{"compound": "MnTe₂V", "space_group": "R3̄m", "method": "r²SCAN+rVV10", "highest magnetic moment on any atom [Bohr magnetons]": 4.39, "saturation magnetization [T]": 0.00, "energy of the lowest non-ferromagnetic order relative to the ferromagnetic state [meV per magnetic atom]": -23, "measured": "Mn0.5V0.5Te (alloy, NiAs type, P63/mmc): ordered moment = 4.8 μB (for Mn, saturation moment per Mn ion, neutron diffraction)"}
{"compound": "FeO₄Sb₂", "space_group": "P4₂/mbc", "method": "r2SCAN", "calculated density [g/cm3]": 5.47, "formation energy ΔEcp relative to the most competing phases [meV atom⁻¹]": 60, "cohesive energy of the solid [eV atom⁻¹]": 4.40, "measured": "density = 5.53 g/cm³ (schafarzikite, single crystal)"}
{"compound": "B₂BaC₆", "space_group": "Cccm", "method": "r2SCAN", "average volume per atom [Å3/atom]": 13.5}
{"compound": "Cl₆Cs₂GeSn", "space_group": "R3m", "method": "r²SCAN+rVV10", "average volume per atom [Å3/atom]": 32.3}
{"compound": "half-Heusler CoSbZr", "method": "r2SCAN", "magnetization M [μ_B/atom]": 0.00}
{"compound": "Lu₂Ni₂Sn", "space_group": "Immm", "method": "r2SCAN", "average volume per atom [Å3/atom]": 18.6}
{"compound": "BrHfN", "space_group": "Pmmn", "method": "r2SCAN", "high-frequency dielectric constant": 4.92}
{"compound": "Y₂C₂HBr", "space_group": "Cm", "method": "r²SCAN+rVV10", "ΔEf [eV atom⁻¹]": -0.89}
{"compound": "Cu₂O₂Sr", "space_group": "I4₁/amd", "system": "gap: HSE06, wavelength: 589, thickness: 500", "method": "r2SCAN", "theoretical Kane energy parameter of the lowest vertical band-to-band transition [eV]": 3.58}
{"compound": "CdGaInS₄", "space_group": "R3m", "method": "r²SCAN+rVV10 with independent particles and r²SCAN+rVV10's gap", "ion-clamped dielectric constant within the independent-particle approximation (IPA)": 6.43, "polarization-dependent absorption edge shift [eV]": 0.53}
{"compound": "As₂Na₂Sn", "space_group": "Cmc2₁", "method": "G0W0 with spin-orbit coupling", "theoretical energy gap [eV]": 0.52}
{"compound": "MgAs2O6", "space_group": "P-31m", "method": "r2SCAN", "ΔEf [eV atom⁻¹]": -1.77}
{"compound": "C₂CeRu", "space_group": "Amm2", "method": "r2SCAN", "magnetization M [μ_B/atom]": 0.00}
{"compound": "AcBiTe", "space_group": "I4/mmm", "system": "face: (0 0 1)", "method": "r2SCAN", "(001) surface energy (lowest-energy termination) [J/m^2]": 0.37, "Φ_(001) (most stable termination) [eV]": 5.19}
{"compound": "AsCaLi", "space_group": "Pnma", "method": "r2SCAN", "effective mass of electrons [m0]": 0.63}
{"compound": "Al₄AuPd", "space_group": "P4/mmm", "method": "r2SCAN", "minimum plasma frequency over polarization directions [eV]": 7.89, "solar absorptivity of a planar surface [%]": 22, "−ε1/ε2 at 633 nm": 4.61, "reflectivity at 633 nm [%]": 89, "visible light transmittance of a film 10 nm thick [%]": 70}
{"compound": "CsYTe2", "space_group": "P63/mmc", "method": "r²SCAN+rVV10", "effective mass of electrons [m0]": 0.49}
{"compound": "HNiSiZr", "space_group": "P3m1", "method": "r2SCAN", "minimum over directions of the r2SCAN phonon-limited resistivity ρ at 300 K [μΩ-cm]": 46.89, "ρ_max/ρ_min over crystal directions in r2SCAN": 1.31, "ρph(77 K) from Ziman's formula with r2SCAN [μΩ-cm]": 10.72, "phonon-limited (1/ρ)(dρ/dT) at T = 300 K [% per K]": 0.36, "r2SCAN Drude scattering time τ at 300 K [fs]": 4.4, "r2SCAN plasma frequency [eV]": 4.48}
{"compound": "RbSiF5", "space_group": "R32", "method": "r2SCAN", "calculated density [g/cm3]": 3.15, "formation energy ΔEcp relative to the most competing phases [meV atom⁻¹]": 8}
{"compound": "NiAs-type CuSn", "method": "isotropic Eliashberg theory in PBEsol", "isotropic Migdal–Eliashberg critical temperature [K]": 0.0, "measured": "CuSn (amorphous, metallic glass): superconducting temperature = 3.01 K"}
{"compound": "Tl2TiF6", "space_group": "P-3m1", "method": "a calculation of effective masses (r²SCAN on HSE06's structure, without spin-orbit coupling)", "smallest principal effective mass of holes [m0]": 1.38, "highest hole effective mass in any crystal direction [m0]": 3.02, "splitting between the top two valence bands at the VBM [eV]": 0.44, "minimum energy separation to the next conduction band for states near the CBM [eV]": 0.00, "minimum splitting between the top two valence bands near the VBM [eV]": 0.00, "mean m* of the heavier charge carrier (r²SCAN) [m0]": 16.16}
{"compound": "AsB₂NaO₆", "space_group": "Fdd2", "method": "r2SCAN", "calculated density [g/cm3]": 3.35, "formation energy ΔEcp relative to the most competing phases [meV atom⁻¹]": 101, "cohesive energy of the solid [eV atom⁻¹]": 5.35}
{"compound": "BCl₄Na", "space_group": "I4̄2m", "method": "r2SCAN", "high-frequency dielectric constant": 2.54, "frequency of the lowest-lying optical mode [cm⁻¹]": 54, "maximum phonon frequency ω_max at Γ (with NAC) [cm⁻¹]": 712, "frequency of Na vibrating in phase with its periodic images [cm⁻¹]": 105}
{"compound": "CrSeCl", "space_group": "Pmmn", "method": "r2SCAN", "average volume per atom [Å3/atom]": 22.6}